{"compound": "monoclinic Al3GaTe10", "space_group": "Cm, monoclinic", "method": "TM", "remark": "doubtful: it includes the strain energy of another functional's geometry", "energy of mixing from Ga2Te5 and Al2Te5 in the Cmc21 structure [meV/atom]": -0.186}